Relaxed structures from a DFT study of Be on B's site next to a vacancy of B in BN (F-43m)

They can include metastable forms and reference structures, such as a clean host or a free molecule. Learned potentials proposed many of the starting structures, and made any amorphous part.

A periodic cell (B126BeN128), relaxed in r2SCAN:
255
Lattice="-7.2192 7.2192 7.2192 7.2192 -7.2192 7.2192 7.2192 7.2192 -7.2192" pbc="T T T"
N 6.294 6.297 -4.527
B 3.608 3.609 -3.609
B 5.406 5.411 -3.616
N 8.028 6.22 -2.813
N 4.511 2.708 -2.708
N 8.122 2.708 -2.709
N 2.708 4.513 -2.707
N 6.31 4.504 -2.715
N 4.513 6.318 -2.71
N 2.707 8.122 -2.708
B 3.607 1.806 -1.802
B 7.219 1.805 -1.806
B 1.806 3.61 -1.803
B 5.412 3.607 -1.802
B 9.025 3.609 -1.806
B 3.611 5.417 -1.807
B 7.222 5.418 -1.797
B 1.806 7.22 -1.806
B 5.419 7.225 -1.811
B 3.61 9.026 -1.806
N 4.51 0.905 -0.902
N 8.12 0.904 -0.903
N 2.708 2.709 -0.903
N 6.32 2.709 -0.906
N 9.925 2.708 -0.903
N 0.904 4.511 -0.903
N 4.515 4.516 -0.906
N 8.124 4.515 -0.904
N 2.709 6.32 -0.906
N 6.322 6.321 -0.907
N 0.903 8.121 -0.902
N 4.513 8.124 -0.904
N 2.706 9.926 -0.903
B 3.603 0.005 0.004
B 7.217 0.002 0.002
B 1.803 1.805 0.005
B 5.415 1.808 -0.002
B 9.023 1.804 0
B 12.63 1.8 -0.005
B 0.005 3.604 0.004
B 3.611 3.614 -0.002
B 7.219 3.609 0
B 10.831 3.602 0.003
B 1.808 5.417 -0.002
B 5.416 5.416 -0.002
B 9.016 5.411 0.004
B 0.003 7.217 0.003
B 3.611 7.221 -0.003
B 7.222 7.211 -0.003
B 1.806 9.022 -0.002
B 5.406 9.031 0.004
B 1.799 12.631 -0.005
N 4.508 -0.9 0.905
N 8.12 -0.898 0.907
N 2.703 0.904 0.902
N 6.317 0.905 0.902
N 9.924 0.903 0.901
N 13.519 0.899 0.886
N 0.902 2.705 0.901
N 4.524 2.711 0.889
N 8.121 2.708 0.902
N 11.73 2.704 0.903
N -0.9 4.509 0.906
N 2.71 4.524 0.891
N 6.321 4.515 0.899
N 9.931 4.501 0.914
N 0.904 6.317 0.903
N 4.515 6.321 0.899
N -0.899 8.121 0.907
N 2.708 8.122 0.901
N 0.902 9.924 0.9
N 4.506 9.929 0.907
N 2.705 11.73 0.901
N 0.897 13.522 0.888
B 3.606 -1.802 1.805
B 7.218 -1.801 1.808
B 1.783 0.002 1.803
B 5.414 0 1.804
B 9.022 0.002 1.806
B 12.625 0.001 1.794
B -0.003 1.787 1.802
B 3.607 1.822 1.804
B 7.217 1.805 1.805
B 10.828 1.803 1.805
B -1.801 3.605 1.809
B 1.818 3.608 1.807
B 5.415 3.613 1.802
B 9.019 3.604 1.81
B 0.005 5.41 1.81
B 3.611 5.416 1.801
B 7.219 5.414 1.805
B -1.798 7.223 1.812
B 1.806 7.217 1.805
B 5.412 7.216 1.807
B 0.003 9.022 1.805
B 3.608 9.023 1.805
B 1.808 10.824 1.798
B -0.007 12.628 1.792
N 4.511 -2.708 2.708
N 8.121 -2.705 2.71
N 2.705 -0.904 2.708
N 6.317 -0.903 2.709
N 9.926 -0.902 2.707
N 0.846 0.851 2.652
N 4.521 0.908 2.7
N 8.12 0.903 2.708
N 11.729 0.902 2.705
N -0.906 2.706 2.708
N 6.318 2.709 2.705
N 9.925 2.706 2.708
N 2.759 2.756 2.659
N -2.708 4.512 2.71
N 0.902 4.513 2.71
N 4.524 4.525 2.703
N 8.121 4.512 2.707
N -0.902 6.318 2.71
N 2.708 6.318 2.706
N 6.32 6.32 2.705
N -2.708 8.123 2.708
N 0.903 8.122 2.708
N 4.511 8.122 2.707
N -0.904 9.924 2.706
N 2.707 9.926 2.707
N 0.896 11.719 2.694
B 7.222 -3.61 3.611
B 1.816 -1.805 3.601
B 5.42 -1.81 3.611
B 9.025 -1.803 3.611
B -0.001 0.016 3.585
B 3.616 -0.016 3.623
B 7.218 0 3.611
B 10.829 0.001 3.608
B -1.803 1.808 3.606
Be 1.767 1.801 3.614
B 5.414 1.806 3.608
B 9.022 1.804 3.611
B -3.611 3.61 3.611
B -0.003 3.613 3.627
B 3.607 3.61 3.592
B 7.217 3.609 3.61
B -1.809 5.42 3.615
B 1.803 5.41 3.609
B 5.415 5.416 3.607
B -3.612 7.222 3.612
B 0.001 7.219 3.612
B 3.607 7.216 3.609
B -1.805 9.024 3.611
B 1.805 9.023 3.609
B 5.414 9.022 3.609
B -0.001 10.824 3.605
N 8.122 -4.513 4.512
N 2.707 -2.707 4.512
N 6.321 -2.712 4.512
N 4.524 -0.917 4.516
N 8.122 -0.902 4.513
N -0.901 0.905 4.509
N 6.316 0.9 4.514
N 2.846 0.952 4.462
N -2.71 2.709 4.512
N 4.521 2.714 4.507
N 8.12 2.706 4.511
N -0.919 4.528 4.515
N 2.703 4.512 4.51
N 6.317 4.512 4.51
N -2.713 6.323 4.513
N 0.9 6.318 4.513
N 4.51 6.316 4.509
N -0.903 8.123 4.513
N 2.705 8.122 4.51
N 6.316 8.121 4.51
N 0.846 2.763 4.563
B 5.421 -3.617 5.411
B 3.615 -1.809 5.401
B 7.223 -1.808 5.417
B 5.419 -0.005 5.419
B -0.001 1.83 5.398
B 3.616 1.791 5.43
B 7.218 1.803 5.414
B -1.813 3.62 5.413
B 1.783 3.611 5.413
B 5.414 3.61 5.414
B 9.022 3.608 5.413
B -3.615 5.419 5.415
B -0.006 5.419 5.418
B 3.603 5.41 5.409
B 7.217 5.413 5.412
B -5.417 7.22 5.416
B -1.809 7.223 5.417
B 1.802 7.218 5.413
B 5.41 7.217 5.411
B 3.607 9.022 5.412
N 6.317 -4.514 6.316
N 4.521 -2.719 6.324
N 6.32 -0.906 6.32
N 4.524 0.899 6.332
N -0.925 2.722 6.337
N 2.705 2.706 6.319
N 6.317 2.705 6.317
N -2.714 4.517 6.32
N 0.897 4.527 6.331
N 4.508 4.51 6.314
N 8.12 4.508 6.312
N -4.515 6.318 6.317
N -0.907 6.323 6.32
N 2.704 6.317 6.316
N 6.312 6.313 6.311
N 4.506 8.121 6.311
N 2.805 -1.003 6.418
N 0.809 1.008 6.414
B 5.423 -1.81 7.224
B 3.615 0.014 7.224
B 1.816 1.813 7.219
B 5.42 1.803 7.225
B -3.613 3.612 7.219
B -0.007 3.622 7.224
B 3.606 3.609 7.217
B 7.218 3.606 7.215
B -1.81 5.42 7.222
B 1.799 5.419 7.222
B 5.409 5.412 7.214
B 3.605 7.218 7.215
B 7.213 7.215 7.214
N 0.905 -0.9 8.119
N 4.521 -0.91 8.133
N -0.909 0.91 8.129
N 2.707 0.903 8.122
N 0.896 2.721 8.133
N 4.511 2.706 8.122
N -0.908 4.518 8.128
N 2.705 4.513 8.122
N 6.311 4.506 8.115
N 4.505 6.313 8.116
B 3.612 -1.808 9.032
B 1.806 0.002 9.024
B -0.001 1.809 9.028
B 3.611 1.807 9.026
B -1.808 3.612 9.026
B 1.808 3.616 9.029
B 5.412 3.608 9.022
B 3.606 5.414 9.021
N 2.706 -0.902 9.926
N 0.903 0.904 9.925
N -0.904 2.709 9.928
N 2.707 2.707 9.927
N 4.506 4.508 9.924
B 1.803 -1.804 10.83
B 0 0.001 10.828
B 1.805 1.806 10.83
B -3.608 3.608 10.826
N 2.705 -2.706 11.731
N 0.901 -0.902 11.73
N 2.705 0.904 11.731
N -2.708 2.706 11.73
B 0.001 1.802 12.633
N 0.9 0.901 13.534

A periodic cell (B126BeN128), relaxed in HSE06:
255
Lattice="-7.1926 7.1926 7.1926 7.1926 -7.1926 7.1926 7.1926 7.1926 -7.1926" pbc="T T T"
N 6.271 6.275 -4.508
B 3.594 3.596 -3.595
B 5.385 5.39 -3.602
N 7.994 6.191 -2.807
N 4.494 2.697 -2.696
N 8.092 2.698 -2.698
N 2.697 4.496 -2.697
N 6.287 4.488 -2.703
N 4.496 6.294 -2.699
N 2.697 8.092 -2.698
B 3.594 1.799 -1.795
B 7.193 1.798 -1.798
B 1.799 3.596 -1.796
B 5.391 3.593 -1.795
B 8.992 3.594 -1.799
B 3.597 5.397 -1.799
B 7.189 5.39 -1.787
B 1.799 7.193 -1.798
B 5.397 7.198 -1.804
B 3.596 8.992 -1.799
N 4.493 0.901 -0.898
N 8.09 0.9 -0.899
N 2.697 2.698 -0.899
N 6.296 2.698 -0.901
N 9.889 2.698 -0.899
N 0.9 4.495 -0.899
N 4.498 4.498 -0.902
N 8.094 4.497 -0.9
N 2.698 6.297 -0.902
N 6.298 6.297 -0.902
N 0.899 8.091 -0.899
N 4.496 8.094 -0.9
N 2.696 9.89 -0.899
B 3.59 0.005 0.005
B 7.19 0.002 0.002
B 1.796 1.798 0.005
B 5.395 1.8 -0.001
B 8.989 1.797 0
B 12.583 1.793 -0.005
B 0.005 3.591 0.004
B 3.598 3.599 -0.001
B 7.191 3.594 0.001
B 10.791 3.587 0.004
B 1.801 5.396 -0.002
B 5.394 5.395 0
B 8.979 5.384 0.011
B 0.004 7.19 0.004
B 3.597 7.194 -0.002
B 7.189 7.181 0.004
B 1.799 8.989 -0.001
B 5.385 8.997 0.004
B 3.593 10.791 0.001
B 1.793 12.584 -0.004
N 4.492 -0.897 0.901
N 8.09 -0.895 0.904
N 2.694 0.9 0.9
N 6.294 0.9 0.899
N 9.888 0.9 0.899
N 13.469 0.896 0.883
N 0.899 2.695 0.898
N 4.507 2.7 0.887
N 8.091 2.697 0.899
N 11.686 2.695 0.9
N -0.897 4.492 0.902
N 2.699 4.507 0.888
N 6.297 4.498 0.897
N 9.893 4.485 0.91
N 0.9 6.293 0.9
N 4.498 6.297 0.896
N -0.895 8.091 0.904
N 2.698 8.092 0.899
N 0.899 9.887 0.897
N 4.49 9.891 0.904
N 2.696 11.687 0.898
N 0.894 13.472 0.885
B 3.594 -1.796 1.798
B 7.192 -1.795 1.801
B 1.777 0.001 1.796
B 5.394 0 1.797
B 8.989 0.001 1.8
B 12.578 0.001 1.788
B -0.005 1.782 1.794
B 3.594 1.815 1.797
B 7.19 1.797 1.799
B 10.787 1.797 1.798
B -1.795 3.592 1.802
B 1.812 3.595 1.8
B 5.394 3.599 1.796
B 8.986 3.59 1.805
B 0.005 5.39 1.804
B 3.598 5.395 1.795
B 7.191 5.393 1.801
B -1.791 7.196 1.807
B 1.799 7.19 1.799
B 5.391 7.19 1.802
B 0.003 8.989 1.8
B 3.594 8.989 1.799
B 1.801 10.784 1.791
B -0.007 12.582 1.786
N 0.842 0.848 2.643
N 4.495 -2.699 2.698
N 8.091 -2.695 2.7
N 2.696 -0.901 2.698
N 6.294 -0.9 2.699
N 9.889 -0.898 2.698
N 4.504 0.902 2.691
N 8.09 0.899 2.699
N 11.685 0.899 2.695
N -0.903 2.697 2.698
N 2.748 2.744 2.65
N 6.295 2.698 2.696
N 9.888 2.696 2.699
N -2.699 4.495 2.7
N 0.899 4.496 2.7
N 4.508 4.508 2.694
N 8.091 4.495 2.698
N -0.899 6.294 2.7
N 2.697 6.294 2.696
N 6.297 6.296 2.697
N -2.698 8.093 2.699
N 0.9 8.092 2.699
N 4.494 8.091 2.698
N -0.9 9.888 2.697
N 2.697 9.889 2.697
N 0.894 11.677 2.685
B 7.195 -3.598 3.598
B 1.814 -1.804 3.582
B 5.401 -1.805 3.597
B 8.991 -1.797 3.599
B -0.01 0.018 3.565
B 3.609 -0.017 3.604
B 7.192 -0.001 3.598
B 10.788 0.001 3.595
B -1.798 1.802 3.593
Be 1.759 1.799 3.595
B 5.395 1.799 3.596
B 8.989 1.797 3.598
B -3.598 3.596 3.598
B -0.005 3.601 3.613
B 3.594 3.598 3.579
B 7.191 3.595 3.597
B -1.803 5.4 3.602
B 1.796 5.389 3.597
B 5.396 5.396 3.594
B 8.989 5.395 3.598
B -3.598 7.195 3.6
B 0 7.192 3.599
B 3.594 7.189 3.596
B -1.799 8.991 3.599
B 1.798 8.989 3.596
B 5.394 8.989 3.597
B -0.001 10.784 3.593
N 2.838 0.949 4.445
N 8.092 -4.497 4.496
N 2.698 -2.698 4.495
N 6.298 -2.702 4.496
N 4.508 -0.915 4.499
N 8.092 -0.899 4.497
N -0.899 0.901 4.493
N 6.293 0.897 4.498
N -2.7 2.699 4.496
N 4.505 2.703 4.492
N 8.091 2.696 4.495
N 0.842 2.752 4.547
N -0.916 4.511 4.499
N 2.693 4.495 4.494
N 6.294 4.496 4.494
N -2.703 6.299 4.497
N 0.896 6.295 4.497
N 4.494 6.293 4.494
N -4.497 8.093 4.496
N -0.9 8.093 4.497
N 2.695 8.092 4.494
N 6.293 8.091 4.494
N 4.495 9.888 4.495
B 5.402 -3.604 5.392
B 3.608 -1.809 5.378
B 7.196 -1.801 5.397
B 5.4 -0.005 5.399
B -0.01 1.83 5.377
B 3.609 1.791 5.412
B 7.192 1.796 5.395
B -1.808 3.608 5.394
B 1.777 3.599 5.394
B 5.395 3.597 5.394
B 8.989 3.595 5.393
B -3.601 5.399 5.396
B -0.006 5.399 5.399
B 3.59 5.39 5.39
B 7.191 5.393 5.393
B -5.397 7.193 5.396
B -1.802 7.196 5.398
B 1.795 7.191 5.394
B 5.391 7.19 5.392
B 3.594 8.988 5.392
N 6.293 -4.498 6.293
N 4.504 -2.709 6.3
N 6.297 -0.903 6.297
N 4.508 0.896 6.309
N -0.922 2.711 6.313
N 2.696 2.696 6.296
N 6.294 2.695 6.295
N -2.704 4.501 6.297
N 0.894 4.51 6.308
N 4.492 4.493 6.292
N 8.09 4.491 6.289
N -4.499 6.294 6.294
N -0.904 6.299 6.297
N 2.694 6.294 6.293
N 6.289 6.29 6.289
N 4.489 8.091 6.288
N 2.8 -1.005 6.4
N 0.801 1.009 6.396
B 5.404 -1.804 7.198
B 3.608 0.017 7.204
B 1.813 1.813 7.199
B 5.401 1.798 7.2
B -0.007 3.609 7.198
B 3.594 3.597 7.191
B 7.192 3.593 7.19
B -1.803 5.4 7.195
B 1.793 5.399 7.196
B 5.389 5.392 7.188
B 3.591 7.191 7.189
B 7.187 7.189 7.188
N 0.901 -0.898 8.091
N 4.504 -0.906 8.103
N -0.906 0.905 8.1
N 2.698 0.9 8.093
N 0.894 2.71 8.103
N 4.495 2.696 8.094
N -0.904 4.501 8.098
N 2.695 4.497 8.093
N 6.289 4.49 8.087
N 4.488 6.291 8.087
B 3.599 -1.802 9
B 1.799 0.001 8.993
B -0.001 1.802 8.997
B 3.599 1.801 8.995
B -1.801 3.598 8.992
B 1.801 3.603 8.997
B 5.392 3.595 8.99
B 3.593 5.394 8.989
N 2.696 -0.898 9.89
N 0.9 0.9 9.889
N -0.9 2.698 9.892
N 2.697 2.697 9.892
N 4.49 4.491 9.889
B 0 0 10.79
B 1.798 1.799 10.791
B -3.594 3.593 10.786
N 2.695 -2.696 11.688
N 0.898 -0.899 11.687
B 0.001 1.796 12.588
N 0.897 0.898 13.485

A periodic cell (B126BeN128, net moment 2 μB), relaxed in HSE06:
255
Lattice="-7.1926 7.1926 7.1926 7.1926 -7.1926 7.1926 7.1926 7.1926 -7.1926" pbc="T T T"
N 6.266 6.275 -4.511
B 3.594 3.595 -3.595
B 5.383 5.39 -3.603
B 7.177 7.206 -3.629
N 7.987 6.194 -2.813
N 4.494 2.696 -2.697
N 8.092 2.699 -2.698
N 2.698 4.495 -2.697
N 6.285 4.488 -2.703
N 4.494 6.294 -2.699
N 2.697 8.093 -2.698
B 3.594 1.798 -1.795
B 7.193 1.799 -1.798
B 1.8 3.595 -1.796
B 5.39 3.593 -1.795
B 8.993 3.597 -1.8
B 3.596 5.396 -1.799
B 7.186 5.393 -1.789
B 1.8 7.193 -1.798
B 5.395 7.199 -1.804
B 3.595 8.993 -1.799
N 4.494 0.901 -0.898
N 8.091 0.901 -0.899
N 2.698 2.697 -0.898
N 6.297 2.699 -0.901
N 9.889 2.699 -0.9
N 0.902 4.493 -0.898
N 4.497 4.497 -0.901
N 8.094 4.501 -0.903
N 2.698 6.296 -0.901
N 6.296 6.297 -0.902
N 0.901 8.091 -0.898
N 4.494 8.094 -0.899
N 2.696 9.89 -0.899
B 3.59 0.004 0.005
B 7.191 0.002 0.002
B 1.797 1.797 0.006
B 5.396 1.8 -0.001
B 8.99 1.798 -0.001
B 12.583 1.793 -0.005
B 0.006 3.59 0.005
B 3.597 3.598 0.001
B 7.192 3.597 0
B 10.793 3.59 0.001
B 1.801 5.394 0
B 5.393 5.395 0
B 8.979 5.396 -0.002
B 0.006 7.19 0.004
B 3.596 7.194 -0.001
B 7.186 7.184 0.002
B 1.799 8.989 -0.001
B 5.383 8.998 0.005
B 1.794 12.585 -0.004
N 4.493 -0.897 0.902
N 8.091 -0.895 0.903
N 2.694 0.899 0.901
N 6.294 0.901 0.9
N 9.888 0.9 0.898
N 13.469 0.896 0.883
N 0.899 2.693 0.901
N 4.507 2.699 0.89
N 8.091 2.699 0.898
N 11.687 2.696 0.899
N -0.895 4.492 0.903
N 2.7 4.503 0.892
N 6.297 4.498 0.896
N 0.902 6.293 0.901
N 4.497 6.296 0.897
N -0.892 8.091 0.905
N 2.698 8.091 0.9
N 6.285 8.098 0.907
N 0.9 9.888 0.898
N 4.489 9.892 0.904
N 2.695 11.687 0.899
N 0.894 13.472 0.886
B 3.594 -1.797 1.799
B 7.193 -1.795 1.8
B 1.777 0 1.797
B 5.396 -0.002 1.798
B 8.99 0.002 1.799
B 12.576 0 1.786
B -0.006 1.781 1.795
B 3.594 1.811 1.8
B 7.192 1.798 1.799
B 10.787 1.798 1.797
B -1.795 3.592 1.802
B 1.809 3.59 1.805
B 5.395 3.598 1.797
B 8.987 3.594 1.801
B 0.006 5.39 1.805
B 3.597 5.394 1.797
B 7.192 5.395 1.798
B -1.789 7.195 1.807
B 1.8 7.19 1.8
B 5.39 7.19 1.802
B 0.004 8.989 1.801
B 3.594 8.99 1.8
B 1.801 10.784 1.792
B -0.008 12.582 1.786
N 0.841 0.846 2.644
N 4.496 -2.699 2.698
N 8.093 -2.696 2.7
N 2.697 -0.902 2.7
N 6.297 -0.9 2.699
N 9.889 -0.899 2.697
N 4.504 0.901 2.696
N 8.092 0.9 2.698
N 11.684 0.899 2.694
N -0.903 2.696 2.698
N 2.749 2.734 2.66
N 6.295 2.698 2.697
N 9.888 2.699 2.696
N -2.699 4.496 2.699
N 0.899 4.494 2.702
N 4.507 4.505 2.696
N 8.091 4.497 2.696
N -0.897 6.294 2.701
N 2.698 6.293 2.698
N 6.297 6.296 2.696
N -2.697 8.093 2.699
N 0.901 8.092 2.7
N 4.494 8.091 2.698
N -0.9 9.888 2.697
N 2.697 9.889 2.698
N 0.894 11.677 2.685
B 7.197 -3.599 3.598
B 1.81 -1.803 3.584
B 5.406 -1.807 3.596
B 8.992 -1.797 3.598
B 3.612 -0.027 3.609
B 7.195 -0.001 3.598
B 10.788 0.001 3.594
B -1.799 1.802 3.593
Be 1.75 1.785 3.61
B 5.397 1.797 3.597
B 8.99 1.798 3.596
B -3.598 3.598 3.597
B -0.006 3.6 3.614
B 3.594 3.595 3.583
B 7.192 3.596 3.597
B -1.802 5.4 3.601
B 1.797 5.389 3.598
B 5.396 5.396 3.595
B -3.598 7.195 3.599
B 0.001 7.192 3.6
B 3.594 7.19 3.597
B -1.798 8.991 3.599
B 1.799 8.99 3.597
B 5.394 8.989 3.597
B -0.002 10.784 3.593
N 2.699 -2.696 4.496
N 6.301 -2.703 4.496
N 4.517 -0.917 4.498
N 8.093 -0.9 4.497
N -0.903 0.902 4.493
N 2.838 0.926 4.468
N 6.296 0.897 4.498
N -2.701 2.7 4.496
N 4.504 2.699 4.494
N 8.092 2.697 4.495
N 0.841 2.751 4.549
N -0.916 4.511 4.499
N 2.694 4.493 4.495
N 6.294 4.495 4.494
N -2.703 6.299 4.496
N 0.897 6.294 4.498
N 4.494 6.292 4.494
N -4.497 8.093 4.496
N -0.899 8.093 4.497
N 2.696 8.092 4.495
N 6.293 8.091 4.494
B 5.404 -3.605 5.392
B 3.615 -1.809 5.381
B 7.199 -1.802 5.397
B 5.406 -0.005 5.4
B -0.016 1.831 5.382
B 3.612 1.786 5.422
B 7.195 1.797 5.396
B -1.809 3.608 5.395
B 1.777 3.598 5.394
B 5.396 3.596 5.397
B 8.99 3.596 5.393
B -3.601 5.4 5.396
B -0.006 5.398 5.399
B 3.59 5.39 5.39
B 7.191 5.393 5.393
B -5.397 7.193 5.396
B -1.802 7.196 5.397
B 1.796 7.191 5.394
B 5.391 7.19 5.392
B 3.595 8.989 5.392
N 6.295 -4.499 6.293
N 4.509 -2.709 6.299
N 6.3 -0.903 6.298
N 4.517 0.897 6.312
N -0.926 2.713 6.312
N 2.697 2.695 6.297
N 6.297 2.696 6.295
N -2.705 4.502 6.297
N 0.894 4.509 6.308
N 4.493 4.493 6.292
N 8.091 4.492 6.29
N -4.499 6.295 6.294
N -0.903 6.299 6.297
N 2.694 6.293 6.292
N 6.289 6.29 6.289
N 4.49 8.091 6.288
N 2.811 -0.985 6.38
N 0.794 1.015 6.393
B 5.406 -1.804 7.199
B 3.615 0.014 7.203
B 1.81 1.811 7.198
B 5.406 1.799 7.202
B -3.6 3.599 7.194
B -0.008 3.609 7.198
B 3.594 3.596 7.192
B 7.193 3.594 7.19
B -1.803 5.399 7.195
B 1.794 5.398 7.195
B 5.389 5.392 7.188
B 3.591 7.191 7.188
B 7.187 7.189 7.189
N 2.702 -2.699 8.094
N 0.901 -0.895 8.086
N 4.509 -0.904 8.104
N 2.699 0.899 8.09
N 0.894 2.71 8.103
N 4.496 2.696 8.094
N -0.904 4.501 8.098
N 2.695 4.496 8.093
N 6.289 4.49 8.086
N 4.487 6.29 8.086
B 3.6 -1.799 8.997
B 1.8 0.002 8.99
B -0.002 1.802 8.996
B 3.599 1.8 8.993
B -1.8 3.597 8.993
B 1.8 3.602 8.996
B 5.392 3.595 8.99
B 3.592 5.394 8.988
N 2.697 -0.898 9.888
N 0.9 0.9 9.888
N -0.9 2.698 9.892
N 2.697 2.696 9.891
N 4.489 4.49 9.888
B 1.797 -1.797 10.789
B 0 0 10.789
B 1.799 1.798 10.79
B -3.594 3.594 10.787
N 2.695 -2.696 11.687
N 0.898 -0.899 11.687
N -2.697 2.696 11.687
N 0.901 2.695 11.688
B 0.001 1.795 12.588
N 0.897 0.897 13.486
